Within transition-state theory on r2SCAN+rVV10, the reaction Ru(dmbd)(CO)3 → Ru(dmbd)(CO)2* + CO* (dissociative adsorption; dmbd = 2,3-dimethylbutadiene) on bare TiN(100) (1.16 nm² cell) (remark: this method missed its lab check on barriers) is found to have a log10[k(100 °C)/s⁻¹], starting from the adsorbed state of 2.8, a log10[k(200 °C)/s⁻¹], starting from the adsorbed state of 5.1, a log10[k(300 °C)/s⁻¹], starting from the adsorbed state of 6.5 and a log10[k(400 °C)/s⁻¹], starting from the adsorbed state of 7.6.

beryllium-doped wurtzite ZnO (41.7% of cation sites) (stress-free, one quasi-random Zn28Be20O48 cell, lowest unconstrained path found for polarization reversal in 48 formula units) was studied in HSE06 on r2SCAN+rVV10 geometries, where its theoretical energy band gap (at the transition state) equals 3.87 eV.

Within harmonic transition-state theory on RPBE//rev-vdW-DF2, the dissociation of adsorbed CCHC into adsorbed CHC and C on Si/Ti-terminated C54 TiSi2(131) (a < b < c setting) (remark: the surface itself rearranges; the barrier may be too low, as DFT didn't follow the whole path) is found to have a log10(k_rev/s⁻¹) at 300 °C, per site at unit coverages of 5.7.

Within rev-vdW-DF2, COS adsorbed on Ir(111), with a quarter layer of O in fcc hollows (2×2) (coverage 0.98 per nm², intact) (remark: not checked against measurements; at best metastable, as a reacted form is lower in r2SCAN+rVV10) is found to have an electronic adsorption energy ΔE_ads, exothermic negative of -0.99 eV.

A Zn atom (bonded to 4 O; 3.37 Å from the defect) at an O vacancy (charge 0; the missing O was bonded to 3 In; nearest metals In at 1.4 Å, In at 2.1 Å, In at 2.4 Å, In at 3.3 Å and In at 3.3 Å) in amorphous indium-zinc oxide (2:1 In:Zn) was studied in r²SCAN (remark: not checked against measurements; a learned potential made the glass; with the core hole its sign may differ), where its initial-state ΔBE(Zn 1s) vs. the Zn mean in the defect-free film equals 0.07 eV and its Zn 1s binding energy shift without final-state effects, relative to the same atom in the absence of the defect equals 0.05 eV.

Within LDA + Kubo-Greenwood on PBEsol geometries, iridium atoms randomly occupying silicon lattice sites in IrSi (Pnma, #62) (3.0 per 100 lattice sites, or 6% of the Si sites, atoms at rest, averaged over directions) (remark: not checked against measurements; part may come from the host's own distortion; a cell changed shape, which a film might not allow) is found to have a ρ0 of 165 μΩ·cm and a residual electrical resistivity normalized by defect concentration of 55 μΩ cm per % of sites.

Within HSE06+D3(BJ)//r2SCAN+rVV10, a 2-atom Co nanocluster on the (100) face of Si0.5Ge0.5 (2×1 reconstruction, each dimer atom bearing one hydrogen atom) (lowest form found, including any reaction with the surface) (remark: the same calculation in r2SCAN+rVV10 missed its lab check; it reacts with the surface, and a lower structure may well be missing; the program warned about an electronic state) is found to have an Eb/n relative to isolated gas-phase atoms (positive = bound) of 1.96 eV.

Within ωB97M-V/C-PCM//B3LYP-D4, the aqueous cleavage of the Si-O bond of Si(OSiH3)(CH3)2-OSiH3 (a cluster model of a low-k organosilicate) by H3PO4 (3 further explicit waters, etchant at 1 mol/L, direct path with no adduct) (remark: this method missed its lab check) is found to have a ΔGRC relative to isolated reactants (T = 25 °C) of 37.3 kJ mol⁻¹, a Gibbs energy at 25 °C of the activated complex (forming Si···O, breaking Si···O, transfer of 4 H) minus that of the isolated reactants of 99.8 kJ mol⁻¹ and a ΔG of the product complex vs. separated reactants (25 °C) of 19.9 kJ mol⁻¹.

Within DD-RSH-CAM, the Er_Hf defect in ordered Hf0.5Zr0.5O2 (Cmmm, #65) (remark: a lower state may be missing; this method missed its lab check on levels) is found to have a zero-phonon energy for electron capture at a centre of charge 0 of 5.12 eV, a Franck-Condon shift dFC for capture of an electron by a center of charge 0 of 1.57 eV, a mean phonon energy Eph for capture of an electron by the 0 charge state of 48 meV, a lower limit of the Huang-Rhys parameter for electron capture at q = 0 of 33.0, a classical energy barrier to non-radiative electron capture by the defect in charge state 0 of 2.00 eV and an Eem (radiative e⁻ capture, initial charge 0) of 3.55 eV.

Within rev-vdW-DF2//r2SCAN+rVV10, the etch step (*Si)2GeF2 + F2(g) → (*Si)GeF3 + *SiF (F2 breaking the Ge-Si back bond; once the site has reacted with 1 F2; Ge in place of the reacting Si atom) on Si(100)(2×1)-F, one F atop each dimer atom (1.18 nm² cell) (remark: not checked against measurements) is found to have a minimum ΔE_rxn over the sites sampled (separated reactants → product) of -6.46 eV.

HBr_ads on tungsten (110) was studied in optB88-vdW//rev-vdW-DF2 (remark: the same calculation in rev-vdW-DF2 missed its lab check), where its adsorbate binding energy (negative = attractive) equals -0.45 eV.

MoCl5 adsorbed on a full inhibitor layer of 3-hexyne (bound by hexyne → C6H9* + ½ H2; 3.4 per nm²), less one molecule per cell, on Co(0001) (clean surface) (1.47 nm² cell) was studied in optB88-vdW//r2SCAN+rVV10 (remark: not checked against measurements), where its molecular adsorption energy (negative if bound) equals -2.42 eV.

the gas-phase dissociative ionization e⁻ + Zn(CH2tBu)Cl → Zn(CH2tBu)⁺ + Cl + 2 e⁻ was studied in ωB97M-V//ωB97X-D3(BJ) (remark: not checked against measurements), where its 0 K thermochemical threshold energy equals 11.43 eV.

Within r2SCAN-D4//ωB97X-D3(BJ), the gas-phase reaction e + AsOBr3 → AsBr3 + O⁺ + 2e (remark: not checked against measurements) is found to have a 0 K thermochemical threshold energy of 16.82 eV.

the conversion of [Hf(OH)4(H2O)2] to [Hf(NH3)(OH)4(H2O)] in water with uptake of NH3 and release of H2O was studied in r2SCAN-D4/SMD//B3LYP-D4 with 12 explicit outer waters (remark: not checked against measurements, and ωB97M-V/SMD's mean absolute error on binding constants is 1.8 log units), where its logarithmic equilibrium constant log K at 25 °C equals 1.2.

gaseous IrMeF2⁺ (quartet, cation of: difluoro(methyl)iridium) was studied in ωB97X-D3(BJ), where its energy of zero-point vibrations equals 1.114 eV, its lowest normal-mode frequency (harmonic) equals 64 cm-1 and its highest harmonic frequency ω_max equals 3201 cm-1.

AlH(CH3)2Cl* + Ti(CH3)Cl2* -> Ti(CH3)2Cl2* + AlH(CH3)Cl* on Al-terminated Al3Ti (110) was studied in harmonic transition-state theory on r2SCAN+rVV10//rev-vdW-DF2 (remark: the same calculation in rev-vdW-DF2 missed its lab check on barriers; may include the slab's own magnetism), where its log10 of the forward rate constant in site⁻¹ s⁻¹ at 200 °C and unit coverages equals 5.2, its log10 of the forward rate constant in site⁻¹ s⁻¹ at 300 °C and unit coverages equals 6.4 and its log10 of the forward rate constant in site⁻¹ s⁻¹ at 400 °C and unit coverages equals 7.3.

Within ωB97M-V//ωB97X-D3(BJ), the gas-phase dissociative ionization e⁻ + MoCp2Br → MoCpBr⁺ + Cp + 2 e⁻ (remark: not checked against measurements) is found to have a 0 K thermochemical threshold energy of 10.30 eV.

The Ni_i defect in cubic CaF2 was studied in HSE (remark: a lower state may be missing; this method missed its lab check on levels), where its zero-phonon energy for electron capture at a centre of charge +2 equals 4.73 eV, its Franck-Condon shift dFC for capture of an electron by a center of charge +2 equals 2.12 eV, its mean phonon energy Eph for capture of an electron by the +2 charge state equals 48 meV, its lower limit of the Huang-Rhys parameter for electron capture at q = +2 equals 43.8, its classical energy barrier to non-radiative electron capture by the defect in charge state +2 equals 0.81 eV and its Eem (radiative e⁻ capture, initial charge +2) equals 2.61 eV.

RhCl adsorbed on the Al/Rh termination of RhAl(110) was studied in rev-vdW-DF2, where its net QTAIM charge on the adsorbate equals -1.29 e, its Δφ on adsorption at 1.01 nm² per adsorbate equals 0.12 eV and its largest harmonic frequency of the adsorbed species equals 248 cm-1.

the surface reaction SiHI2_ads → SiI2_ads + H_ads on CoSi(100), Co/Si termination was studied in harmonic transition-state theory on r2SCAN+rVV10//rev-vdW-DF2 (remark: the same calculation in rev-vdW-DF2 missed its lab check on barriers; the slab's lower magnetic state isn't used), where its log10 kf(200 °C) in s⁻¹ equals 12.7, its log10 kf(300 °C) in s⁻¹ equals 12.8, its log10 kf(400 °C) in s⁻¹ equals 12.9 and its log10(k_rev/s⁻¹) at 300 °C, per site at unit coverages equals 12.9.

Within HSE, O_i in a-In-Ga-O (In:Ga = 1:2) (at a site where it rests at charge 0 as a peroxide ion, with O bonded to Ga at 1.88 Å, Ga at 2.12 Å, and O bonded to Ga at 2.00 Å, Ga at 2.01 Å, Fermi level at the conduction band minimum, against ½O2) (remark: a learned potential made the glass; not checked against measurements, and a related check on crystals missed; one site in one model; includes a lasting rearrangement of the glass) is found to have a defect formation energy, q = -2 of -1.94 eV.

Within rev-vdW-DF2//r2SCAN+rVV10, the reaction Mo(CO)6 → Mo(CO)5* + CO on amorphous Si3N4 surface with 4.3 NH2 nm⁻² and 4.3 NH nm⁻² (1.16 nm² cell) (remark: not checked against measurements; its edge-sharing tetrahedra may be unusually reactive; one patch of a glass that a learned potential made; the slab has a lower form) is found to have a reaction energy with the products still adsorbed, referenced to the separated reactants of -0.25 eV, a reaction energy including product desorption, relative to the separated reactants of 0.04 eV and an E_des of the gaseous product of 0.29 eV.

A C atom (bonded to H, C and N, and to Ru of the surface) of intact adsorbed pyridine on clean RuAl(110) surface (coverage 1.00 per nm²) was studied in RPBE ΔSCF on r2SCAN+rVV10 geometries (remark: not checked against measurements), where its core-level C 1s binding-energy shift (relative to C bonded to H, N and C in gaseous pyridine, after adding the adsorbate-free surface's work function) equals -1.70 eV.